formula; symmetry; case; method; remark; result
La2AgGa10; C2/m; In substituting for Ga (site 1 of 4), 1 in 40; HISS; -; electronic DOS in a window of about ±0.4 eV centered on the Fermi energy 0.225 states/eV per atom
Ti3GaC (titanium gallium carbide); R-3m, rhombohedral; Pb replacing Ga, on 1 of 7 sublattice sites; DFT-HSE06; -; electronic DOS in a window of about ±0.4 eV centered on the Fermi energy 0.454 states/eV per atom
intermetallic ScZrGa4; Imm2, orthorhombic; Ta replacing Sc, Ta doping level: 25%; DFT-r2SCAN; -; electronic DOS in a window of about ±0.4 eV centered on the Fermi energy 0.290 states/eV per atom
hcp Ti; -; substitutional La dopant, on 1 of 36 sublattice sites; DFT-PBEsol; -; electronic DOS in a window of about ±0.4 eV centered on the Fermi energy 1.325 states/eV per atom
CaIrGaSn; Cmc21; -; r2SCAN+SOC; -; electronic DOS in a window of about ±0.4 eV centered on the Fermi energy 0.422 states/eV per atom
ordered Sn0.5Si3.5C; Cm, monoclinic; neutral Si vacancy (site 2 of 7), 30-atom simulation cell; DFT-HSE06; -; electronic DOS in a window of about ±0.4 eV centered on the Fermi energy 0.045 states/eV per atom
intermetallic Ti2Ni; Fd-3m, cubic; Pt replacing Ni, on 1 of 8 sublattice sites; MS1; -; electronic DOS in a window of about ±0.4 eV centered on the Fermi energy 1.119 states/eV per atom
intermetallic La2Pt3AgSn4; P-4m2, tetragonal; Bi replacing Sn (site 2 of 3), on 1 of 16 sublattice sites; optB88-vdW; -; electronic DOS in a window of about ±0.4 eV centered on the Fermi energy 0.463 states/eV per atom
Y8Si5As; I-4, tetragonal; neutral As antisite on the Si site (site 1 of 2), 28-atom simulation cell; DFT-HSE06; -; electronic DOS in a window of about ±0.4 eV centered on the Fermi energy 0.583 states/eV per atom
Ba7BiSb2O2; I4/mmm; -; DFT-HSE06; -; electronic DOS in a window of about ±0.4 eV centered on the Fermi energy 0.435 states/eV per atom
intermetallic TaW3Mo2; P4/mmm, tetragonal; Bi replacing W (next to 4 Mo and 4 W), on 1 of 12 sublattice sites; mBEEF; -; electronic DOS in a window of about ±0.4 eV centered on the Fermi energy 0.558 states/eV per atom
intermetallic Hf2Pd9Bi; P4/mmm, tetragonal; neutral interstitial C atom, 24-atom simulation cell; HSEsol; -; electronic DOS in a window of about ±0.4 eV centered on the Fermi energy 0.337 states/eV per atom
intermetallic V4Al5; I4/mmm, tetragonal; W replacing vanadium, on 1 of 12 sublattice sites; optB86b-vdW; -; electronic DOS in a window of about ±0.4 eV centered on the Fermi energy 0.744 states/eV per atom
CsTe2O6; Fd-3m, cubic; neutral Te vacancy, 36-atom simulation cell; DFT-PBEsol; -; electronic DOS in a window of about ±0.4 eV centered on the Fermi energy 0.525 states/eV per atom
intermetallic Zn7Al; Fm-3m, cubic; neutral Zn vacancy (next to 12 Zn), 32-atom simulation cell; DFT (LDA); -; electronic DOS in a window of about ±0.4 eV centered on the Fermi energy 0.305 states/eV per atom
CaLa2Bi9; P4/mmm; -; HSEsol; -; electronic DOS in a window of about ±0.4 eV centered on the Fermi energy 0.476 states/eV per atom
Y2RhAl8; P4/mmm; Zn substituting for Al (site 3 of 3), 3.12% Zn; DFT-HSE06; -; electronic DOS in a window of about ±0.4 eV centered on the Fermi energy 0.246 states/eV per atom
K2TcF6 (potassium technetium fluoride); P-3, trigonal; -; vdW-DF-cx; doubtful: the average over energy may be far from the value at the Fermi level itself, and can even change the other way; electronic DOS in a window of about ±0.4 eV centered on the Fermi energy 0.920 states/eV per atom
PtPdNi2Si2 (platinum palladium nickel silicide); P4mm, tetragonal; Al replacing Ni, on 1 of 8 sublattice sites; r2SCAN+rVV10; -; electronic DOS in a window of about ±0.4 eV centered on the Fermi energy 0.341 states/eV per atom
PtCo3Ge4 (platinum cobalt germanide); Pm, monoclinic; -; LAK; -; electronic DOS in a window of about ±0.4 eV centered on the Fermi energy 0.502 states/eV per atom
ordered Sn0.5Ge6.5C; Cm, monoclinic; -; GFN1-xTB (tight binding); -; electronic DOS in a window of about ±0.4 eV centered on the Fermi energy 0.133 states/eV per atom
Hf2TiCN2; P-3m1; Zr substituting for Hf, 1 in 8; DFT-PBEsol; -; electronic DOS in a window of about ±0.4 eV centered on the Fermi energy 0.328 states/eV per atom
intermetallic LaPt4Zn6; P-6m2, hexagonal; Au replacing Zn (11-fold site), on 1 of 18 sublattice sites; r2SCAN+SOC; -; electronic DOS in a window of about ±0.4 eV centered on the Fermi energy 0.354 states/eV per atom
intermetallic NbFe8Al3; P3m1, trigonal; Pb replacing Al (next to 3 Al, 12 Fe and 1 Nb), on 1 of 9 sublattice sites; r2SCAN+rVV10; -; "electronic DOS in a window of about ±0.4 eV centered on the Fermi energy 0.624 states/eV per atom; spin polarisation near the Fermi level -14.69 %; cell spin magnetic moment 52.05 Bohr magnetons; largest local spin magnetic moment μ_spin 2.566 Bohr magnetons"
intermetallic SrHg2In2; I4/mmm, tetragonal; -; DFT-PBEsol; -; electronic DOS in a window of about ±0.4 eV centered on the Fermi energy 0.392 states/eV per atom
Ru; -; substitutional Li dopant, on 1 of 36 sublattice sites; DFT-r2SCAN; -; electronic DOS in a window of about ±0.4 eV centered on the Fermi energy 0.805 states/eV per atom
A15 Nb3Ge; -; vanadium replacing Nb, on 1 of 24 sublattice sites; DFT-PBEsol; -; electronic DOS in a window of about ±0.4 eV centered on the Fermi energy 1.108 states/eV per atom
TaWMoP3; P-6m2; Zr substituting for Ta (site 1 of 2), 1 in 6; DFT-PBEsol; -; electronic DOS in a window of about ±0.4 eV centered on the Fermi energy 0.410 states/eV per atom
tavorite LiPVO4F; -; Mo replacing vanadium (site 1 of 2), Mo doping level: 25%; DFT-PBEsol; -; "electronic DOS in a window of about ±0.4 eV centered on the Fermi energy 0.343 states/eV per atom; spin polarisation near the Fermi level 100 %; cell spin magnetic moment 9 Bohr magnetons"
intermetallic MnRh2Ga4; P4/mmm, tetragonal; -; DFT-PBEsol; -; "electronic DOS in a window of about ±0.4 eV centered on the Fermi energy 0.512 states/eV per atom; largest local spin magnetic moment μ_spin 2.090 Bohr magnetons"
Sn4SbAs2; I-42m; In substituting for Sb, 1 in 5; DFT-HSE06; -; electronic DOS in a window of about ±0.4 eV centered on the Fermi energy 0.236 states/eV per atom
SrMgCu2Si2; P-3m1; Ag substituting for Mg, 1 in 4; TM; -; electronic DOS in a window of about ±0.4 eV centered on the Fermi energy 0.408 states/eV per atom